compound	case	theory	remark	ΔE_sub of Mg relative to the most stable Mg state there [eV]
Mg atom migration along the coincidence-matched Rh(111)/TiN(111) heterointerface with Ti-terminated TiN	lattices matched 16:13 by surface cells, in-plane rotation 13.9°, TiN lattice strained to fit by -0.4% and -0.4%	RPBE	the same calculation in r2SCAN missed its lab check; an idealized interface	0.00